Sb3GaS4Te2 (Cm)
functional: DFT-LDA
cell volume per atom: 30.1 Å³/atom

WTiC2 (R-3m)
functional: DFT (PBEsol)
electrical resistivity at 300 K: 30.6 μΩ cm

delafossite CuInO2 (R-3m), +3.6% shear strain between [0001] and [1-100]
functional: PBE0
theoretical electronic band gap: 2.46 eV

Ta2W2Ru (C2/m)
functional: r²SCAN+SOC
electronic density of states near the Fermi level (within about 0.2 eV): 0.688 states/eV per atom

ScSb3Se3Te3 (Pm)
functional: PBE0
theoretical minimum direct energy gap: 1.558 eV

HgZnSe2 (P3m1), in the unit cell of HgZnS2
functional: PET-OMAD-S (machine-learned potential)
remark: without LO-TO splitting
highest optical phonon frequency at Γ: 277 cm⁻¹

GeHfO3 (R3m)
functional: DFT (PBEsol)
polarization-averaged long-wavelength refractive index: 2.220
birefringence Δn (ne − no): -0.093

MoVS3Se (P3m1)
functional: r²SCAN+D3(BJ)
remark: without LO-TO splitting
highest optical phonon frequency at Γ: 441 cm⁻¹

K2NaSb (F-43m)
functional: r2SCAN meta-GGA
cell volume per atom: 33.1 Å³/atom

CdZn2STe2 (C222)
functional: HSE06 hybrid DFT
cell volume per atom: 24.9 Å³/atom

In2Ga3As2Sb3 (R3m), (10-10) plane strained biaxially by +1%, remaining dimensions unchanged
functional: r2SCAN meta-GGA
remark: without LO-TO splitting
highest optical phonon frequency at Γ: 244 cm⁻¹

Rb2ThCl4IBr (Cm)
functional: PET-OMat-S (machine-learned potential)
cell volume per atom: 39.2 Å³/atom

HfNbRu2N4 (P3m1)
functional: vdW-DF3-opt1
remark: doubtful: it includes the strain energy of another functional's geometry
formation energy from the elements: -0.56 eV per atom

TiPt2 (I4/mmm)
functional: RPA@r²SCAN
formation energy from the elements: -0.85 eV per atom

SnGe (P3m1)
functional: r²SCAN-L
cell volume per atom: 29.5 Å³/atom

Sb2GeS (I-42d)
functional: PET-MAD-S 1.6 (machine-learned potential)
min. optical phonon freq. at Γ (imag. as negative): -142.6 cm⁻¹

Y2Ni2GeSi (P-6m2)
functional: DFT-LDA
bulk modulus K: 112 GPa

Ba2BeN2 (I4/mmm)
functional: PET-MAD-S 1.6 (machine-learned potential)
cell volume per atom: 20.3 Å³/atom

NbMoCu (P4/nmm)
functional: DFT (PBEsol)
bulk modulus K: 212 GPa

ZrAs (R3m)
functional: RPA@r²SCAN
remark: doubtful: it includes the strain energy of another functional's geometry
relative total energy (P63/mmc phase taken as zero): 39.66 meV per atom

BaLiIn3 (I-4m2), in the unit cell of BaZnIn3
functional: DFT (PBEsol)
min. optical phonon freq. at Γ (imag. as negative): 44.63 cm⁻¹

Cs3Cl2Br (P-3m1)
functional: DFT (PBEsol)
min. optical phonon freq. at Γ (imag. as negative): 39.93 cm⁻¹

LuScHf2Ge8 (Cm)
functional: r2SCAN meta-GGA
electronic density of states near the Fermi level (within about 0.4 eV): 0.274 states/eV per atom
frequency of the highest optical mode at Γ in the computed cell: 255.3 cm⁻¹
ΔH_mix relative to ScHfGe4 (Amm2) and LuHfGe4 (Amm2): 2.827 meV per atom

ZnSiO3 (R3c)
functional: HSE06 hybrid DFT
formation energy from the elements: -2.14 eV per atom
experimental value: ZnSiO3 (phase not stated): formation enthalpy = -1260 kJ/mol, or -2.612 eV/atom (298 K)